Calculated properties

compound  space group  theory  volume per atom [Å3/atom]
Ni4MnY2As3  P-4m2  PBEsol  15.2